Si (Fd-3m) with In on 1.56% of the Si sites (7.7×10²⁰ cm⁻³), periodic array of neutral dopants, at the undoped r2SCAN lattice, no spin-orbit coupling
functional: LAK on r2SCAN geometries
remark: not checked against measurements
doping-induced valence band edge shift (aligned at the host cores): 0.222 eV
unfolded spectral weight of the valence band maximum: 81 %
indium character of the valence band edge: 9.7 %
energy shift of the bottom of the conduction band on doping, with the cores of the host atoms lined up: 0.052 eV
spectral weight retained by the conduction band edge: 98 %
indium character of the conduction band edge: 1.4 %

Zr-substituted SnO2 (P42/mnm, 2.08% of the Sn sublattice, dopant concentration 5.7×10²⁰ cm⁻³), neutral dopants in a periodic supercell, undoped r2SCAN lattice parameters, without SOC
functional: TASK on r2SCAN geometries
remark: not checked against measurements
doping-induced valence band edge shift (aligned at the host cores): -0.003 eV
unfolded spectral weight of the valence band maximum: 100 %
zirconium character of the valence band edge: 0.0 %
energy shift of the bottom of the conduction band on doping, with the cores of the host atoms lined up: 0.092 eV
spectral weight retained by the conduction band edge: 97 %
zirconium character of the conduction band edge: 0.2 %

P-substituted 4H-SiC (P63mc, 6.25% of Si atoms replaced, dopant density 3.0×10²¹ cm⁻³), periodic neutral impurity centers of 3m symmetry, pseudo-cubic site with a first shell of 4 C, pristine r2SCAN lattice vectors, non-SOC calculation
functional: LAK on r2SCAN geometries
remark: not checked against measurements; another form is close in energy, and other methods may prefer it
doping-induced valence band edge shift (aligned at the host cores): -0.079 eV
unfolded spectral weight of the valence band maximum: 95 %
phosphorus character of the valence band edge: 1.0 %
energy shift of the bottom of the conduction band on doping, with the cores of the host atoms lined up: -0.169 eV
spectral weight retained by the conduction band edge: 99 %
phosphorus character of the conduction band edge: 9.6 %

InGaZnO4 (R3m) with Sn on 25% of the Ga sites (3.1×10²¹ cm⁻³), crystal with Ga and Zn in separate layers, periodic array of neutral dopants, at the undoped r2SCAN lattice, no spin-orbit coupling
functional: HSE06 on r2SCAN geometries
remark: not checked against measurements
doping-induced valence band edge shift (aligned at the host cores): -0.096 eV
unfolded spectral weight of the valence band maximum: 95 %
tin character of the valence band edge: 0.2 %
energy shift of the bottom of the conduction band on doping, with the cores of the host atoms lined up: -0.656 eV
spectral weight retained by the conduction band edge: 96 %
tin character of the conduction band edge: 11 %

C-substituted InP (F-43m, 3.7% C occupancy on the P site, 7.3×10²⁰ cm⁻³), ordered doping with neutral centers, lattice parameters constrained to undoped r2SCAN+rVV10 values, excluding spin-orbit coupling
functional: HSE06 on r2SCAN geometries
remark: not checked against measurements
doping-induced valence band edge shift (aligned at the host cores): 0.076 eV
unfolded spectral weight of the valence band maximum: 99 %
carbon character of the valence band edge: 3.1 %
energy shift of the bottom of the conduction band on doping, with the cores of the host atoms lined up: -0.086 eV
spectral weight retained by the conduction band edge: 94 %
carbon character of the conduction band edge: 3.6 %

4H polytype of SiC (P6₃mc) in which germanium occupies 0.781% of the silicon sites (3.8×10²⁰ dopants per cm³), dopants: neutral and periodic, site: hexagonal, neighbors: 4 C, lattice: undoped r2SCAN, site symmetry: 3m, SOC: off
functional: TASK on r2SCAN geometries
remark: not checked against measurements; another form is close in energy, and other methods may prefer it
doping-induced valence band edge shift (aligned at the host cores): 0.003 eV
unfolded spectral weight of the valence band maximum: 100 %
germanium character of the valence band edge: 0.3 %
energy shift of the bottom of the conduction band on doping, with the cores of the host atoms lined up: 0.006 eV
spectral weight retained by the conduction band edge: 100 %
germanium character of the conduction band edge: 0.5 %

germanium (space group Fd-3m) substitutionally doped with silicon to 8.1×10²⁰ atoms/cm³ (1.85 atomic percent), periodic dopants in the neutral charge state, undoped r2SCAN lattice vectors, spin-orbit effects omitted, bottom of the conduction band taken at L
functional: r2SCAN
remark: not checked against measurements
doping-induced valence band edge shift (aligned at the host cores): -0.012 eV
unfolded spectral weight of the valence band maximum: 100 %
silicon character of the valence band edge: 1.1 %
energy shift of the bottom of the conduction band on doping, with the cores of the host atoms lined up: 0.004 eV
spectral weight retained by the conduction band edge: 100 %
silicon character of the conduction band edge: 1.5 %

Sb-substituted SiGe (F-43m, 3.12% Sb occupancy on the Si site, 7.3×10²⁰ cm⁻³), ordered alloy, neutral dopants in a periodic supercell, undoped r2SCAN lattice parameters, without SOC
functional: LAK on r2SCAN geometries
remark: not checked against measurements
doping-induced valence band edge shift (aligned at the host cores): -0.039 eV
unfolded spectral weight of the valence band maximum: 99 %
antimony character of the valence band edge: 2.9 %
energy shift of the bottom of the conduction band on doping, with the cores of the host atoms lined up: -0.058 eV
spectral weight retained by the conduction band edge: 98 %
antimony character of the conduction band edge: 4.9 %

InP (F-43m) with Si on 6.25% of the P sites (1.2×10²¹ cm⁻³), periodic array of neutral dopants, at the undoped r2SCAN+rVV10 lattice, no spin-orbit coupling
functional: TASK on r2SCAN geometries
remark: not checked against measurements
doping-induced valence band edge shift (aligned at the host cores): 0.255 eV
unfolded spectral weight of the valence band maximum: 88 %
silicon character of the valence band edge: 8.4 %
energy shift of the bottom of the conduction band on doping, with the cores of the host atoms lined up: 0.173 eV
spectral weight retained by the conduction band edge: 96 %
silicon character of the conduction band edge: 1.8 %

3C-SiC (F-43m) with Te on 3.12% of the Si sites (1.5×10²¹ cm⁻³), periodic array of neutral dopants, at the undoped r2SCAN lattice, site symmetry -43m, no spin-orbit coupling
functional: HSE06 on r2SCAN geometries
remark: not checked against measurements; another form is close in energy, and other methods may prefer it
doping-induced valence band edge shift (aligned at the host cores): -0.108 eV
unfolded spectral weight of the valence band maximum: 99 %
tellurium character of the valence band edge: 0.9 %
energy shift of the bottom of the conduction band on doping, with the cores of the host atoms lined up: -0.279 eV
spectral weight retained by the conduction band edge: 98 %
tellurium character of the conduction band edge: 12 %

Te-substituted InP (F-43m, 1.56% Te occupancy on the P site, 3.1×10²⁰ cm⁻³), ordered doping with neutral centers, lattice parameters constrained to undoped r2SCAN+rVV10 values, excluding spin-orbit coupling
functional: LAK on r2SCAN geometries
remark: not checked against measurements
doping-induced valence band edge shift (aligned at the host cores): -0.021 eV
unfolded spectral weight of the valence band maximum: 99 %
tellurium character of the valence band edge: 1.1 %
energy shift of the bottom of the conduction band on doping, with the cores of the host atoms lined up: -0.018 eV
spectral weight retained by the conduction band edge: 99 %
tellurium character of the conduction band edge: 0.4 %

crystalline germanium (Fd-3m) doped to 1.4×10²¹ cm⁻³ with substitutional tin (3.12 atomic percent), periodic dopants in the neutral charge state, undoped r2SCAN lattice vectors, spin-orbit effects omitted, bottom of the conduction band taken at L
functional: LAK on r2SCAN geometries
remark: not checked against measurements
doping-induced valence band edge shift (aligned at the host cores): 0.042 eV
unfolded spectral weight of the valence band maximum: 98 %
tin character of the valence band edge: 4.9 %
energy shift of the bottom of the conduction band on doping, with the cores of the host atoms lined up: 0.035 eV
spectral weight retained by the conduction band edge: 96 %
tin character of the conduction band edge: 2.2 %